Computed values

With PET-OMat-S (machine-learned potential), we obtain for rhombohedral Cd₆ZnS₇ (R3m) a compression modulus of 55 GPa.

Calculations on orthorhombic BeHg₃Se₂Te₂ (Pmm2) with GGA-PBEsol yield a compression modulus of 51 GPa.

Calculations on trigonal Al₆P₅As (P3m1) with PET-OMAD-S+D3(BJ) (machine-learned potential) yield a compression modulus of 85 GPa.

With GGA-PBEsol, we obtain for Bi2InSe4Cl (C2/m) a compression modulus of 42 GPa.

Calculations on tetragonal K₂CdSiO₄ (I4̄) with GGA-PBEsol yield a compression modulus of 55 GPa.

With GGA-PBEsol, we obtain for tetragonal CoNi₂Zn₃ (P4/mmm) a compression modulus of 178 GPa.

Calculations on tetragonal ZrRuPdGa (I4̄m2) with PET-OMat-S (machine-learned potential) yield a compression modulus of 167 GPa.

With GGA-PBEsol, we obtain for tetragonal PdAu₂In (P4/mmm) a compression modulus of 156 GPa.

With PET-MAD-S 1.6 (machine-learned potential), we obtain for rhombohedral SrCaF₂ (R3̄m) a compression modulus of 47 GPa.

Calculations on hexagonal Ti₆Ga₂C (P6̄2m) with GGA-PBEsol yield a compression modulus of 151 GPa.

Calculations on Pb2CdSTe2 (P-3m1) with PET-OMat-S (machine-learned potential) yield a compression modulus of 44 GPa.

Calculations on trigonal PtZrSe₃Te (P3m1) with rVV10 yield a compression modulus of 40 GPa.